r2SCAN gives the (012) facet of monoclinic LaSbO₄ (lanthanum orthoantimonate) in P2₁/c, No. 14 a surface energy of 1.1 J/m^2.
r2SCAN gives the (100) facet of krutaite (copper diselenide) a surface energy of 0.2 J/m^2.
r2SCAN gives the (101̄7) facet of rhombohedral lead nickel indium oxide (PbNi₂InO₆) in R3, No. 146 a surface energy of 1.2 J/m^2.
r²SCAN+rVV10 gives the (001) facet of orthorhombic BaZrO₃ (BZO) in Imma, No. 74 a surface energy of 1.5 J/m^2.
r2SCAN gives monoclinic CdSnAsP(001) in Cc, No. 9 a surface energy of 0.7 J/m^2.
r2SCAN predicts that the (310) surface of CuP2O6 in C2/c has a surface energy of 0.7 J/m^2.
r²SCAN+rVV10 predicts that trigonal ordered Mg₀.₂Zn₀.₈Te(011̄1) in P3m1, No. 156 has a surface energy of 0.5 J/m^2.
r²SCAN+rVV10 predicts that the (010) facet of monoclinic calcium gallium telluride (CaGa₆Te₁₀) in C2, No. 5 has a surface energy of 0.5 J/m^2.